First-principles data

[SevenNet-0 (machine-learned potential)] PdSi (P2₁3, no. 198), Sn_Si center, sublattice concentration 1/16: energy of substitution = 0.2 eV
[GGA-PBE] Sr2HfSnO6 (I4/m), (100) surface, 5.8 Å film: calculated electronic band gap = 2.8 eV
[GGA-PBEsol] K3Au3Sb2 (R-3m), Na substituting for K (14-fold site), 1 in 12: energy of substitution = 0.3 eV
[GGA-PBEsol] LiInS2 (R3m): lowest zone-center optical phonon frequency (negative if imaginary) = 90.68 cm⁻¹